First-principles data

Task: estimate the r2SCAN result for Si at the Σ5 (001) twist grain boundary in fcc Rh (substituting for Rh, 2.77 solute atoms per nm²) (remark: the solute changed the boundary's structure).
Answer: d_min(Si-Rh) 2.32 Å, Bader-analysis charge state of the silicon solute (negative = electrons gained) 0.95 e and GB expansion along the plane normal, referenced to the clean GB -0.06 Å